First-principles data

## Sr2Sb2O5 (C2/m)
HSE06 hybrid DFT results
formation energy per atom: -1.9 eV per atom

## Sn6CSi3 (R3m)
r2SCAN meta-GGA results
formation energy per atom: 0.4 eV per atom